First-principles data

[DFT-HSE06] Ag₂ZnSiO₄ (space group Pc), temperature: 300: κ_L along c at 300 K (HSE06, phonon BTE) = 1.04 W/m·K
[r2SCAN, for the best-conducting or the mean polarisation] Y₃Te₃S (space group I4₁32) (remark: above a zero of ε1 at 1.08 eV that is too damped to count): energy of the first plasmon for the polarisation of highest conductivity or averaged over polarisations = 16.40 eV
[r2SCAN, from the optical spectrum] SrMgCu₁₀ (space group Pmmm): Drude plasma frequency = 5.52 eV
[isotropic Eliashberg theory in r2SCAN] NbZn₂Ga (space group P4/mmm): superconducting critical temperature T_c (isotropic Migdal–Eliashberg, r2SCAN, with any spin–orbit coupling correction) = 0.0 K
[HSE06, with a core hole and no reference] TiNbSbO6 (space group P-1): mean E_B(O 1s) from core-hole HSE06 = 527.34 eV
[DFT-r2SCAN] CrAl₆ (space group Cmcm): ρ_calc = 3.23 g cm⁻³, energy above the convex hull of competing phases = 80 meV/atom, cohesive energy = 3.61 eV per atom, density of states at the Fermi level = 0.40 per eV per atom
[B3LYP] silicon monosulfide (SiS) (space group Cmcm): magnetic moment = 0.00 μ_B/atom
[r2SCAN, from the Fermi surface] Nb₄AlC₂ (space group Cmcm): average plasma frequency ω_p = 3.36 eV